Calculated properties

compound, symmetry, method, remark, E_form [eV/atom], experiment
Pb₃Mg₄Ba₄Ge, #107, PET-OMAD-S (machine-learned potential), -, -0.51, -
ordered Mg₀.₂₅Zn₀.₇₅Se₀.₁₂₅S₀.₃₇₅Te₀.₅, #42, DFT-PBEsol, -, -0.67, -
RbCsO₂Cl, #8, mBEEF, doubtful: it includes the strain energy of another functional's geometry, -1.42, -
Nb2O5, Pmmn, rVV10, -, -2.84, "Nb2O5 (phase not stated): formation enthalpy = -455.2 kcal/mol (298 K, combustion calorimetry)"
Ba6Hf3ZrO14, Amm2, MACE-MPA-0 (machine-learned potential), -, -3.36, -
TaNi2Te2, Pnma, HSE06+D3(BJ), doubtful: it includes the strain energy of another functional's geometry, -0.41, -
PtSmSi, #109, DFT-r2SCAN, -, -1.16, -
InCrSe₃, #36, SevenNet-0 (machine-learned potential), doubtful: it includes the strain energy of another functional's geometry, -0.50, -
AgPtY₂, #123, DFT-r2SCAN, -, -0.83, -
Sn₄MgSe₅, #12, SevenNet-l3i5 (machine-learned potential), -, -0.57, -
CuAg₉, #47, DFT-HSE06, doubtful: it includes the strain energy of another functional's geometry, 0.03, -
ordered Sr₀.₈Ca₀.₂O, #87, DFT-r2SCAN, -, -3.01, -